Computed values

We ran TASK on 6R-CaSi2 (space group R-3m) (remark: not checked against measurements) and found that its ρλ along the a axis at constant λ is 42.3 ×10⁻¹⁶ Ω m², its ρλ along the c axis at constant λ is 95.0 ×10⁻¹⁶ Ω m² and its ρλ averaged over directions at constant λ is 51.9 ×10⁻¹⁶ Ω m².

When the gas-phase oxidative addition of HI to Ru(CH$_2$CHCHCH$_2$)(CO)$_2$ to form RuH(CH$_2$CHCHCH$_2$)I(CO)$_2$ is calculated with PW6B95-D3(BJ)//ωB97X-D3(BJ) (remark: the same calculation in ωB97M-V missed its lab check on transition metals' reaction enthalpies; a species has a lower, rearranged form; the path may end in a higher isomer of the product), the reaction enthalpy ΔH$_r$ (298 K) is -139.4 kJ mol⁻¹.

When one added water molecule (whole or as two hydroxyls) in amorphous In-Ga-Zn oxide (In:Ga:Zn = 5:1:6) (at a site beside a void where it rests at charge 0 as a whole molecule, with O bonded to Zn at 2.05 Å, Zn at 2.29 Å, Fermi level at the conduction band minimum, against water vapour) is calculated with HSE06 (relaxed in HSE06) (remark: a learned potential made the glass; not checked against measurements, and a related check on crystals missed; without dispersion; one site in one model), the formation energy at charge 0 is -1.06 eV.

We ran transition-state theory on HSE06-D3(BJ)//r2SCAN+rVV10 on the reaction [C2H3O2]* + Hf(MeCp)2Me2 → Me* + [C2H3O2]Hf(MeCp)2Me (Hf(MeCp)2Me2 = dimethylbis(methylcyclopentadienyl)hafnium) at a full inhibitor layer of acetic acid (bound by AcOH + OH* → C2H3O2* + H2O; 3.4 per nm²) on amorphous SiO$_2$ with 4.1 OH per 100 Å² of surface (lateral cell area 1.45 nm², under 10 Pa of gas) (remark: not checked against measurements; an unconfirmed saddle; one patch of a glass that a learned potential made; the separated products may be too high; the slab has a lower form; with estimated vibrations) and found that its log₁₀ of the net reaction rate per surface site (s⁻¹) at 150 °C, side reactions ignored is -10.1, its log₁₀ of the net reaction rate per surface site (s⁻¹) at 250 °C, side reactions ignored is -8.6 and its log₁₀ of the net reaction rate per surface site (s⁻¹) at 350 °C, side reactions ignored is -7.6.

When one added water molecule (whole or as two hydroxyls) in amorphous In-Ga oxide (In:Ga = 2:1) (at a site beside a void where it rests at charge 0 as two hydroxyls, with O bonded to In at 2.12 Å, In at 2.27 Å, In at 2.50 Å, and O bonded to Ga at 1.99 Å, In at 2.12 Å, Fermi level at the conduction band minimum, against water vapour) is calculated with HSE06 (relaxed in HSE06) (remark: a learned potential made the glass; not checked against measurements, and a related check on crystals missed; without dispersion; one site in one model), the formation energy at charge 0 is -1.10 eV.

When the reaction CH2C(O)CHCHCH* + O* → CH2C(O)CHCCH* + OH* on Mo(110) is calculated with rev-vdW-DF2 (remark: this method missed its lab check), the ΔE‡ from the separately adsorbed reactants is 1.61 eV.

When Al on Si's site next to a vacancy of Si in diamond cubic Si (space group Fd-3m) (charge -1, spin 1, about D3d symmetry, nucleus: Si with 4 Si at 2.35 to 2.36 Å, 3.96 Å from the atom with the most spin, mean of 12 alike) is calculated with r2SCAN on HSE06 geometries (remark: the ground state is unsure), the spin-up minus spin-down electron count in the atom's Voronoi cell is 0.021 electrons.

When the gas-phase reaction SnH3(NiPr2) → SnH4 + iPrN=CMe2 is calculated with ωB97M-V//PBE0-D3(BJ) (remark: not checked against measurements), the ΔrH(298 K) is 51.2 kJ mol⁻¹, the Gibbs energy change on reaction at 298 K and 1 bar is 3 kJ mol⁻¹, the Gibbs energy change on reaction at 500 K and 1 bar is -30 kJ mol⁻¹ and the Gibbs energy change on reaction at 700 K and 1 bar is -63 kJ mol⁻¹.

When the reaction [Cu(H$_2$O)$_4$]⁺ + C$_2$H$_7$NO ⇌ [Cu(C$_2$H$_7$NO)(H$_2$O)$_2$]⁺ + 2 H$_2$O in water (ligand, in any protonation state: ethanolamine) is calculated with ωB97M-V/C-PCM//B3LYP-D4 with no outer waters (remark: the same calculation in ωB97M-V/SMD missed its lab check), the log₁₀ K$_{bind}$ (25 °C) is 6.6.

We ran r2SCAN + T-matrix and Boltzmann transport on C on B's site in cubic BAs (space group F-43m) (neutral, 1 unpaired electron, 1e20 defects/cm³) (remark: this method missed its lab check; leaves out scattering by the defect's spin or reorientation; rough, as its electronic state depends on the k-points; sensitive to a small gap between the defect's levels) and found that its lattice thermal conductivity κ$_L$ at room temperature for a boundary mean free path of 20 nm is 20.8 W/(m·K), its lattice thermal conductivity κ$_L$ at room temperature for a boundary mean free path of 100 nm is 63.5 W/(m·K) and its lattice thermal conductivity κ$_L$ at room temperature for a boundary mean free path of 1000 nm is 142 W/(m·K).

When substitutional F on the O site in amorphous Ga-Zn-O (Ga:Zn = 5:1) (O site with O–Ga bonds of 1.79, 1.88 and 1.91 Å before defect formation, ε$_F$ at the CBM, μ = ½E(F$_2$) and ½E(O$_2$)) is calculated with HSE06 (remark: a learned potential made the glass; not checked against measurements; one site in one model), the formation energy at charge +1 is 1.00 eV and the formation energy at charge -1 is -0.35 eV.

When the MoO$_2$Br + CH$_3$Br abstraction channel of the gas-phase MoO$_2$Br$_2$ + CH$_3$ reaction is calculated with PBE0-D3(BJ)//ωB97X-D3(BJ) (remark: the same calculation in ωB97M-V missed its lab check on activation energies; the saddle lies below the separated products), the ΔH‡(298 K) relative to separated reactants on the doublet surface is 27.7 kJ mol⁻¹.

We ran PBE0-D3(BJ)/SMD//B3LYP-D4 on OH⁻ attack on SiH(OSiH$_3$)$_2$–OSiH$_3$ (molecular model of HSQ) in water with cleavage of the Si–O bond (with 3 extra explicit water molecules and 1 M etchant, via an associative route) (remark: this method missed its lab check) and found that its ΔG‡ at 25 °C (maximum rise in G from the reactants or any prior minimum) is 44.3 kJ mol⁻¹ and its decadic logarithm of the Eyring–Polanyi rate per bond in s⁻¹ at 25 °C with etchant at 1 mol dm⁻³ is 5.0.

When dicarbonyl(cyclopentadienyl)(ethyl)ruthenium adsorbed on AlN(0001) surface terminated by NH$_2$ on three quarters of the top Al and by NH$_3$ on the remaining quarter (cell footprint 1.00 nm²) is calculated with transition-state theory on ωB97M-V//r2SCAN+rVV10 (remark: not checked against measurements; the polar slab has an unscreened field), the Arrhenius activation energy E$_a$,des for desorption of the intact molecule, T = 250 °C is 0.60 eV, the decadic logarithm of the molecular desorption rate constant in s⁻¹ at 150 °C is 10.5, the decadic logarithm of the molecular desorption rate constant in s⁻¹ at 250 °C is 11.9 and the decadic logarithm of the molecular desorption rate constant in s⁻¹ at 350 °C is 12.8.

We ran r2SCAN-D4//ωB97X-D3(BJ) on gaseous ZrCl4 (name: zirconium tetrachloride) (remark: not checked against measurements) and found that its adiabatic ionisation energy is 11.08 eV, its electron affinity (vertical) is 0.89 eV, its adiabatic electron affinity (AEA) is 1.51 eV and its negative-ion vertical detachment energy is 2.10 eV.

We ran PBE0-D3(BJ)//ωB97X-D3(BJ) on the prereaction complex for the addition WO$_2$Cl$_2$(g) + NH$_3$(g) → WO(NH$_2$)(OH)Cl$_2$(g) (spin singlet) (remark: not checked against measurements) and found that its relative enthalpy ΔH at 298 K (isolated reactants taken as zero) is -81.6 kJ mol⁻¹.

We ran PBEsol on polar orthorhombic ZrO$_2$ (Pca2₁) with N on 3.12% of anion sites, charge-compensated by vacancies on 1.56% of O sites (Zr$_{32}$O$_{61}$N$_2$ simulation cell under stress-free conditions, homogeneous 180° switching with the roles of the ferroelectric and spacer layers reversed) (remark: the same calculation in r2SCAN+rVV10 missed its lab check; real films switch at far lower fields) and found that its intrinsic coercive field from max. dE/dP along the path, forward switching is 9.2 MV/cm and its intrinsic coercive field from max. dE/dP along the path, backward switching is 5.1 MV/cm.

We ran transition-state theory on r2SCAN+rVV10 on the reaction C4H9S* → C4H8 + SH* at a full inhibitor layer of butanethiol (bound by BuSH → C4H9S* + ½ H2; 5.7 per nm²) on clean Ru(0001) (cell footprint 1.57 nm²) (remark: this method missed its lab check on layers' densities and losses; a lower path may exist; with estimated vibrations) and found that its Arrhenius activation energy of the forward reaction at 250 °C is 1.66 eV, its forward log10 A (A in s⁻¹, 250 °C) is 13.1 and its log10 of the forward reaction rate constant in s⁻¹, T = 250 °C is -2.9.

When the reaction O-H* + Hf(MeCp)2Me2 → O-Hf(MeCp)2Me* + CH4 (Hf(MeCp)2Me2 = dimethylbis(methylcyclopentadienyl)hafnium) on amorphous HfO$_2$ with 6.7 OH per 100 Å² of surface (lateral cell area 1.19 nm², under 10 Pa of gas) is calculated with transition-state theory on rev-vdW-DF2//r2SCAN+rVV10 (remark: this method missed its lab check on sticking probabilities; a higher saddle may lie on the way; an approximate top, which may be no true saddle; crowded by its periodic images; one patch of a glass that a learned potential made), the log₁₀ of the net reaction rate per surface site (s⁻¹) at 150 °C, side reactions ignored is -0.1, the log₁₀ of the net reaction rate per surface site (s⁻¹) at 250 °C, side reactions ignored is -0.7, the log₁₀ of the net reaction rate per surface site (s⁻¹) at 350 °C, side reactions ignored is -1.1 and the log₁₀ of the net reaction rate per surface site (s⁻¹) at 450 °C, side reactions ignored is -1.3.

When the protonolysis reaction NbI$_5$(g) + N$_2$H$_4$(g) → Nb(NH$_2$NH)I$_4$(g) + HI(g) is calculated with CCSD(T)//ωB97X-D3(BJ) (remark: the same calculation in ωB97M-V missed its lab check on transition metals' reaction enthalpies), the reaction enthalpy ΔH$_r$ (298 K) is -50.7 kJ mol⁻¹.

We ran PBEsol on HSE06 geometries on interstitial P in zinc-blende InP (space group F-43m) (charge +2, spin 1/2, about C3v symmetry, nucleus: P with 3 P at 2.34 Å and 3 In at 2.91 Å, part of the defect and with the most spin) (remark: this charge is never the stable one; the isotropic part lacks core polarization; in a test radical the isotropic part was over 25% off the all-electron value) and found that its A$_{iso}$(³¹P) is 381 MHz and its b(³¹P) (A∥ = a + 2b) is 160 MHz.

When a free-standing (100) nanofilm (thickness 2.31 nm) of cubic iridium (space group Fm$\bar{3}$m) (12-atomic-layer-thick film) is calculated with r2SCAN, the electronic density of states at the Fermi energy, N(E$_F$) is 0.952 states/(eV atom).

When the gas-phase ion-pair dissociation e⁻ + MgH(NH$_2$) → Mg(NH$_2$)⁺ + H⁻ + e⁻ is calculated with CCSD(T)//ωB97X-D3(BJ) (remark: not checked against measurements), the thermochemical reaction threshold ΔE(0 K) is 9.35 eV.

We ran r2SCAN-D4//ωB97X-D3(BJ) on gaseous ZrHCl (name: chlorohydridozirconium) (remark: not checked against measurements) and found that its vertical ionization potential is 7.36 eV, its adiabatic ionisation energy is 7.10 eV, its electron affinity (vertical) is 0.87 eV, its adiabatic electron affinity (AEA) is 0.95 eV and its negative-ion vertical detachment energy is 1.13 eV.

When the reaction Zr(NMe2)4 → C8H23N4Zr* + H* (by C-H scission; Zr(NMe2)4 = tetrakis(dimethylamido)zirconium) on clean W(110) (cell footprint 1.13 nm²) is calculated with r2SCAN+rVV10, the d$_{TS}$(C–H) of the bond cleaved in the reaction is 1.48 Å, the lower limit on the imaginary-mode wavenumber at the TS is 1107 cm^-1 and the zero-point vibrational energy (ZPVE) correction to the transition-state energy vs separated reactants is -0.10 eV.

We ran r2SCAN-D4/SMD//B3LYP-D4 on the GeH$_2$(GeH$_3$)-GeH$_3$ + HO$_2$⁻ reaction (aqueous Ge-Ge oxidation, cluster model of Ge) (3 extra explicit waters, c(etchant) = 1 mol/L, oxidation in one step) (remark: this method missed its lab check; ωB97M-V's barriers for Ge and SiGe are far above those from measured etch rates) and found that its ΔG‡ at 25 °C (maximum rise in G from the reactants or any prior minimum) is 80.2 kJ mol⁻¹ and its decadic logarithm of the Eyring–Polanyi rate per bond in s⁻¹ at 25 °C with etchant at 1 mol dm⁻³ is -1.3.

We ran transition-state theory on ωB97M-V//r2SCAN+rVV10 on the reaction O-[C4H12NSi]* + AlMe3 → O-AlMe2* + [C4H12NSi]Me (AlMe3 = trimethylaluminium) at a full inhibitor layer of bis(dimethylamino)dimethylsilane (bound by SiMe2(NMe2)2 + H* → SiC4H12N* + C2H7N; 1.8 per nm²), less one molecule per cell, on amorphous Al2O3 with 7.2 OH per nm² (1.11 nm² cell, gas at 10 Pa) (remark: not checked against measurements; from a constrained structure, not a true saddle; one patch of a glass that a learned potential made; other bonds change too; the slab has a lower form; with estimated vibrations) and found that its log₁₀ of the net reaction rate per surface site (s⁻¹) at 150 °C, side reactions ignored is -3.0, its log₁₀ of the net reaction rate per surface site (s⁻¹) at 250 °C, side reactions ignored is 0.0 and its log₁₀ of the net reaction rate per surface site (s⁻¹) at 350 °C, side reactions ignored is 1.0.

We ran rev-vdW-DF2 on an ordered monolayer of the thiol C18H38S (R-SH → RS* + ½ H2, R = octadecyl) on clean Rh(111) (5.36 × 10¹⁴ molecules/cm², 1 per cell) (remark: this kind of calculation missed its lab check) and found that its ML thickness (top atom of uncoated substrate to top atom of film, leaving out H) is 24.9 Å.

We ran ωB97M-V//ωB97X-D3(BJ) on gaseous PtOCl2 (name: dichlorooxoplatinum) (remark: not checked against measurements; a ground state's spin is unsure) and found that its adiabatic ionisation energy is 10.03 eV, its electron affinity (vertical) is 3.66 eV and its adiabatic electron affinity (AEA) is 3.89 eV.

When the mean line of the regular Zn atoms inside the amorphous InGa3Zn2O8 in a stack of all-amorphous HfO$_2$-on-InGa$_3$Zn$_2$O$_8$ stack is calculated with PBEsol on HSE06 geometries (remark: one small model of the interface), the standard deviation of per-atom Zn 2p shifts in the initial-state approximation is 0.27 eV.

When rutile TiO$_2$ with 2 Ti replaced by Sc and 2 O by F in a supercell of 8 formula units (minimum-energy configuration among those tried, relaxed to σ = 0, SG P1, ideal rutile axes a ≤ b, one domain, 0 K, constant strain) is calculated with PBEsol (remark: the same calculation in r2SCAN+rVV10 missed its lab check; the cell is polar, so this may be a frozen ferroelectric's response; undoped rutile TiO2 comes out much too soft), the relative permittivity ε$_r$ in the a direction from the D–E chord between ±1 MV/cm is 76.7, the ΔP$_a$ at E = 1 MV/cm (stiffer polarity) is 6.44 μC/cm², the stored energy density ∫E dP from 0 to 1 MV/cm along a, in the stiffer sense is 3.17 J/cm³, the induced polarization P$_{ind}$ (1 MV/cm, E ∥ a, softer sense) is 6.96 μC/cm² and the stored energy density at 1 MV/cm along a (softer field polarity) is 3.54 J/cm³.

When gaseous Si(OMe)2(O2CH) (name: (formato)dimethoxosilicon) is calculated with ωB97M-V//ωB97X-D3(BJ) (remark: not checked against measurements), the EA (adiabatic, to the rearranged anion) is 1.81 eV.